PET-MAD-S 1.6+D3(BJ) (machine-learned potential) run on TaRuP in F4̄3m, No. 216 finished: lowest ω_opt(Γ) (< 0 if imaginary) = 234.5 1/cm
r2SCAN run on CaZrHf2O7 in C2, +1% biaxial strain in the (001) plane finished: lowest ω_opt(Γ) (< 0 if imaginary) = 55.39 1/cm
HSE06 run on Ca₂AuO₂Br in R3̄m, No. 166 finished: lowest ω_opt(Γ) (< 0 if imaginary) = 68.55 1/cm
PET-MAD-S 1.6 (machine-learned potential) run on Ag₂Cu₂TiTe₄ in I4̄2m, No. 121, +1.5% biaxial strain in the (001) plane, other dimensions held finished: lowest ω_opt(Γ) (< 0 if imaginary) = 45.26 1/cm